Calculated properties

- ScTaRu2 in Fm-3m: r²SCAN volume 15.8 Å^3/atom
- Ba3Nb4O13 in C2/c: r²SCAN volume 19.6 Å^3/atom
- Fe3Al2Ge in P-3m1: r²SCAN average surface energy γ_avg of the Wulff particle 1.46 J/m2, Wulff area fraction of the main facet family 50 %, flatness of the equilibrium crystal habit 1, Wulff shape elongation 1.152, Wulff shape sphericity Ψ 0.95, ΔEf (5 nm particle) 0.077 eV atom⁻¹
- layered perovskite Sr2RuO4 in I4/mmm, neutral O vacancy: r2SCAN with the RPA's correction RPA-corrected E_f(V_O) 3.72 eV
- CuHg2AlS4 in I-42m: HISS theoretical Eg (HISS) 1.88 eV, theoretical excess of the smallest direct bandgap over the fundamental bandgap at the HISS level 0.00 eV
- KBaNbS4 in Pnma: HSE06 with spin-orbit coupling theoretical VBM–CBM gap 2.97 eV
- WTc2Si in Fm-3m: r²SCAN rigidity modulus 124 GPa, tensile modulus 329 GPa
- CrTe5 in P-1: r2SCAN+rVV10 volume 31.0 Å^3/atom
- CsGeSe3 in P-1: r2SCAN+rVV10 enthalpy of formation -0.69 eV atom⁻¹
- B19 MoIr(100): LDA workfunction 5.16 eV
- GeSi2As3 in C2/m: r²SCAN mass density 4.00 g/cc, energy relative to the most stable decomposition products -2 meV per atom, cohesive energy of the solid 3.74 eV atom⁻¹
- Ca2V3O8 in C2/m: r²SCAN rigidity modulus 56 GPa, tensile modulus 147 GPa
- K2ZrTe3 in P21/c: r²SCAN incompressibility 17 GPa
- Mg2NbN3 in C2/m: HSE06 theoretical minimum direct band gap 2.16 eV, theoretical energy gap including spin-orbit interaction 1.76 eV
- AgBiTe2 in R-3m: r²SCAN magnetic moment per atom 0.00 Bohr magnetons per atom
- Li3Nd3Te2O12 in Ia-3d, (100) surface: r²SCAN (remark: may be polar) γ_surf 1.55 J/m2
- Li2ZnSnS4 in I-42m: HSE06+D3 magnetic moment per atom 0.00 Bohr magnetons per atom
- PdAsS in P213, (100) surface: RPBE Ead of O using RPBE 1.45 eV, energy of adsorption of OH (GGA-RPBE) 0.35 eV, ΔE_O* − ΔE_OH* from RPBE 1.10 eV
- GaRuO4 in Cmmm: r²SCAN magnetic moment per atom 0.00 Bohr magnetons per atom
- YCrSbO6 in P-31c: r2SCAN+U mass density 5.42 g/cc, energy relative to the most stable decomposition products 51 meV per atom
- BaV3O8(010) in P21/m: r2SCAN+U γ_surf 0.64 J/m2
- Bi2SeS2 in Pnma: r2SCAN+rVV10 enthalpy of formation -0.44 eV atom⁻¹
- Nb4AlC2 in Cmcm: r2SCAN+rVV10 Wulff shape elongation 1, flatness of the equilibrium crystal habit 1.053, Wulff area fraction of the main facet family 37 %, average surface energy γ_avg of the Wulff particle 2.68 J/m2, ΔEf (5 nm particle) -0.259 eV atom⁻¹, Wulff shape sphericity Ψ 0.93
- RbCuPdSe5 in P21/m: HSE06 theoretical minimum direct band gap 1.85 eV